compound & space group & system & method & remark & defect formation energy [eV] \\
\hline
Cd$_{3}$Hg$_{3}$Zn$_{2}$Se$_{8}$ & Cmm2 & Va$_{\mathrm{Se}}^{×}$ (next to 3 Hg and 1 Zn), relative to the pure elements, supercell of 32 atoms & DFT-PBEsol & - & 1.73 \\
Ca3PtZn8 & R-3m & neutral Ca vacancy (16-fold site), 48-atom cell, from the pure elements & PET-OMAD-S (machine-learned potential) & - & 1.90 \\
NaHCN$_{2}$ & Pbcm & Va$_{\mathrm{N}}^{×}$ (3-fold site), relative to the pure elements, supercell of 40 atoms & DFT-PBEsol & doubtful: the cell isn't fully relaxed & 3.04 \\
TiMoC & R3m & Va$_{\mathrm{C}}^{×}$ (site 2 of 2), relative to the pure elements, supercell of 24 atoms & DFT-r2SCAN & - & 1.95 \\
FrAsH & C2/m & Va$_{\mathrm{H}}^{×}$, relative to the pure elements, supercell of 36 atoms & DFT-HSE06 & doubtful: it includes the strain energy of another functional's geometry & 0.53 \\
Zn$_{7}$S$_{5}$Te$_{2}$ & Cm & S$_{\mathrm{i}}^{×}$, relative to the pure elements, supercell of 28 atoms & DFT-r2SCAN & - & 1.86 \\
HfTi$_{3}$Si$_{4}$ & Pmc2$_{1}$ & Va$_{\mathrm{Si}}^{×}$ (next to 2 Hf, 2 Si and 5 Ti), relative to the pure elements, supercell of 32 atoms & DFT-PBEsol & - & 2.97 \\
MgYNiCu & F-43m & Mg$_{\mathrm{Cu}}^{×}$, relative to the pure elements, supercell of 32 atoms & DFT (LDA) & doubtful: it includes the strain energy of another functional's geometry & 0.31 \\
In$_{4}$AlSb$_{5}$ & I-4 & Va$_{\mathrm{Al}}^{×}$, relative to the pure elements, supercell of 40 atoms & DFT-r2SCAN & doubtful & 2.66 \\
LaCu4Al8 & Immm & neutral Al interstitial, 26-atom cell, from the pure elements & DFT-HSE06 & doubtful: it includes the strain energy of another functional's geometry & 3.11 \\
Ti5Co & P63/mmc & neutral Ti vacancy (12-fold site), 36-atom cell, Ti-rich & DFT-r2SCAN & - & 1.55 \\
Hf$_{3}$Pd$_{4}$ & R-3 & Hf$_{\mathrm{Pd}}^{×}$ (12-fold site), supercell of 28 atoms, under hafnium-rich conditions & SevenNet-l3i5 (machine-learned potential) & - & 0.52 \\